At the r²SCAN level, LaBO3 (space group C2/c, No. 15) shows a calculated density of 5.21 g/cm^3, an energy relative to the most stable decomposition products of 32 meV atom⁻¹ and a cohesive energy of 7.02 eV/atom. In the lab, LaBO3 (high-temperature monoclinic, P21/m) shows a density of 5.06 g/cm³ (directly measured density).

At the r2SCAN+rVV10 level, chalcopyrite MgSiAs2 (space group I-42d) shows a mean atomic volume of 23.2 Å³ per atom.